Calculations on Mg₃TaRh₄ intermetallic [Pmmm, no. 47] with DFT-r2SCAN yield a calculated density of 9.14 g/cc, a formation energy with respect to competing phases of 30 meV/atom, a cohesive energy per atom of 4.99 eV per atom and a density of states at the Fermi level of 0.34 per eV per atom.

Calculations on MgSc4S7 [Cm] with r²SCAN+rVV10 yield a calculated density of 3.12 g/cc, a formation energy with respect to competing phases of 58 meV/atom and a cohesive energy per atom of 5.42 eV per atom.

With DFT-r2SCAN, we obtain for ReAl intermetallic [P4/nmm, no. 129] a calculated density of 12.55 g/cc, a formation energy with respect to competing phases of -25 meV/atom, a cohesive energy per atom of 5.93 eV per atom and a density of states at the Fermi level of 0.15 per eV per atom.

Calculations on ScFe₁₀Si₂ (scandium iron silicide) [C2/m, no. 12] with DFT-r2SCAN yield a calculated density of 6.75 g/cc, a formation energy with respect to competing phases of 33 meV/atom, a cohesive energy per atom of 4.81 eV per atom and a density of states at the Fermi level of 0.62 per eV per atom.

With r²SCAN+rVV10, we obtain for BaSbTe₃ [P2₁2₁2₁, no. 19] a calculated density of 6.00 g/cc, a formation energy with respect to competing phases of -21 meV/atom and a cohesive energy per atom of 3.44 eV per atom.

With r²SCAN+rVV10, we obtain for Cu2CdGeSe2S2 [C2] a calculated density of 5.26 g/cc, a formation energy with respect to competing phases of 12 meV/atom and a cohesive energy per atom of 3.60 eV per atom.

With DFT-r2SCAN, we obtain for SrNdGaO₄ (strontium neodymium gallium oxide) [I4mm, no. 107] a calculated density of 6.68 g/cc and a formation energy with respect to competing phases of 4 meV/atom.

Calculations on AcVO₄ (actinium vanadium oxide) [P2₁/c, no. 14] with r²SCAN+rVV10 yield a calculated density of 6.43 g/cc, a formation energy with respect to competing phases of -284 meV/atom and a cohesive energy per atom of 6.72 eV per atom.

With r²SCAN+U+rVV10, we obtain for Cu₃Se₂O₆F₂ [C2/m, no. 12] a calculated density of 4.72 g/cc and a formation energy with respect to competing phases of 68 meV/atom.

With DFT-r2SCAN, we obtain for LaCuSe₂ (lanthanum copper selenide) [P2₁/c, no. 14] a calculated density of 6.40 g/cc, a formation energy with respect to competing phases of -17 meV/atom and a cohesive energy per atom of 4.76 eV per atom. Measurements on it find a density of 6.65 g/cm³ (monoclinic, X-ray).

Calculations on CuZn2AlS4 [I-4] with r²SCAN+rVV10 yield a calculated density of 3.87 g/cc, a formation energy with respect to competing phases of 3 meV/atom and a cohesive energy per atom of 3.91 eV per atom.

Calculations on Ru₃Ge₇ (ruthenium germanide) [Im3̄m, no. 229] with DFT-r2SCAN yield a calculated density of 8.25 g/cc, a formation energy with respect to competing phases of 88 meV/atom, a cohesive energy per atom of 4.76 eV per atom and a density of states at the Fermi level of 0.42 per eV per atom.